DFT results

Formula  Symmetry  System  Functional  Remark  Result
tetragonal IrO6W  P4/mmm  +2.4% uniaxial strain parallel to [001]  PBE  -  D(E) averaged from about 0.2 eV below to about 0.2 eV above EF 0.407 states/eV per atom
hexagonal AsBrGa2  P-6m2  -  LDA  -  D(E) averaged from about 0.2 eV below to about 0.2 eV above EF 0.137 states/eV per atom
trigonal Al6CoNiRu  P3m1  -  r2SCAN  -  D(E) averaged from about 0.2 eV below to about 0.2 eV above EF 0.492 states/eV per atom
cubic C3GeSi4  P-43m  -  LAK  doubtful  D(E) averaged from about 0.2 eV below to about 0.2 eV above EF 0.083 states/eV per atom
cubic AsInMo6  Pm-3  -  PBE  -  D(E) averaged from about 0.2 eV below to about 0.2 eV above EF 0.526 states/eV per atom
B2 AlPd  -  -  WC  -  D(E) averaged from about 0.2 eV below to about 0.2 eV above EF 0.315 states/eV per atom; avg. Fermi velocity vF 9.931 10⁵ m/s
hexagonal N5Nb3Zr2  P-6m2  cell parameters taken from Ti2Nb3N5  PBE  -  D(E) averaged from about 0.2 eV below to about 0.2 eV above EF 0.304 states/eV per atom
tetragonal BiHf2KSe6  P4/mmm  -  PBE  doubtful  D(E) averaged from about 0.2 eV below to about 0.2 eV above EF 0.114 states/eV per atom